First-principles data

Compound; Symmetry; Case; Method; Remark; Result
Ga3In2As4Sb; Cm; -; SOGGA; -; cell volume per atom 25.6 Å3/atom
Au2SrSiSSe3; P1; with the lattice vectors of SrAg2SiSSe3; r²SCAN; doubtful: the gap is so narrow that the bands may be crossed or inverted; computed Eg 0.05 eV
Au4KRbP2; I-4; -; MACE-MPA-0 (machine-learned potential); -; enthalpy of formation -0.38 eV per atom
In3ScSe6; R3; -; PBEsol; -; "hole effective mass mh* harmonically averaged over directions 0.704 mₑ; Hill-averaged shear modulus GH 19.68 GPa; Hill Young's modulus EH 53.74 GPa; C11 101.0 GPa; C12 58.89 GPa"
GaHf2Si3; R-3m; with the lattice vectors of Hf2GaAl3; optB88-vdW; -; density of states within about 0.2 eV of the Fermi energy 0.581 states/eV per atom
GaZnHfMg; Pmmm; +2.25% biaxial (010) strain at constant perpendicular cell length; PBEsol; -; lowest q = 0 optical phonon frequency ν_opt (minus sign if imaginary) 111.6 1/cm
In6PAs4Sb; P3m1; -; PBEsol; -; cell volume per atom 28.7 Å3/atom
GeSi2; C2/m; -; PET-OMAD-S (machine-learned potential); -; "Hill-averaged shear modulus GH 46.75 GPa; Hill Young's modulus EH 117.5 GPa; Poisson's ratio (Hill) 0.257; empirically predicted hardness HV 7.060 GPa; speed of sound (longitudinal, polycrystalline) 6.455 km s⁻¹; polycrystalline shear wave velocity 3.694 km s⁻¹"
LaBa2AsO6; Fm-3m; -; PBEsol; -; cell volume per atom 14.8 Å3/atom
Ba2LuPO6; Fm-3m; -; HSE06; -; computed Eg 6.29 eV
Ru4Sr2Si3Ge; Amm2; at 2.5 GPa; PBEsol; -; cell volume per atom 17.5 Å3/atom
Zn3PbSSe3; Cm; -; r²SCAN; without LO-TO splitting; highest phonon wavenumber at q = 0 (without LO–TO splitting) 327 1/cm